{"formula": "SrAl2SnO6", "sg": "No. 155", "xc": "GGA-PBE", "average electron effective mass [m0]": 0.24}
{"formula": "Cu3NbSe3S", "sg": "R3m", "xc": "GGA-PBE", "average electron effective mass [m0]": 1.14}
{"formula": "CuAu-ordered Ga0.5Al0.5As", "sg": "No. 115", "case": "-0.5% biaxial strain in the (001) plane", "xc": "PBEsol+D3", "average electron effective mass [m0]": 0.06}
{"formula": "ordered Sn0.5Si0.5O2", "sg": "No. 3", "xc": "GGA-PBEsol", "average electron effective mass [m0]": 0.44}
{"formula": "Cd2VAsO7", "sg": "C2/m", "case": "+3.6% shear strain between [100] and [010]", "xc": "DFT-LDA", "average electron effective mass [m0]": 1.95}
{"formula": "ordered GaSe0.5S0.5", "sg": "No. 186", "xc": "r2SCAN+D3(BJ)", "average electron effective mass [m0]": 0.47}
{"formula": "Ga7P4As3", "sg": "No. 8", "xc": "revPBE", "remark": "doubtful", "average electron effective mass [m0]": 0.09}
{"formula": "PbCdSSe", "sg": "No. 160", "case": "at 2 GPa", "xc": "GGA-PBEsol", "average electron effective mass [m0]": 0.21}
{"formula": "ScTlMo2O8", "sg": "No. 164", "case": "+1.2% uniaxial strain along [0001]", "xc": "GGA-PBEsol", "remark": "doubtful", "average electron effective mass [m0]": 1.32}
{"formula": "HfPt3S8", "sg": "No. 12", "case": "on the lattice of HfPt3Se8", "xc": "PBE+D3(BJ)", "remark": "doubtful", "average electron effective mass [m0]": 0.53}
{"formula": "Pb2ZrSnO6", "sg": "Fm-3m", "xc": "GGA-PBEsol", "average electron effective mass [m0]": 0.28}
{"formula": "Cs2Cu2TiSe4", "sg": "No. 132", "xc": "r²SCAN", "average electron effective mass [m0]": 0.82}